formula & case & functional & result \\
\hline
gaseous SnEtCl & name: chloro(ethyl)tin & ωB97X-D3(BJ) & zero-point energy 1.787 eV \\
gaseous AlH(SiH3)⁻ & singlet, anion of: hydrido(silyl)aluminium & ωB97X-D3(BJ) & zero-point energy 0.753 eV; lowest harmonic wavenumber 98 cm-1; highest harmonic wavenumber 2067 cm-1 \\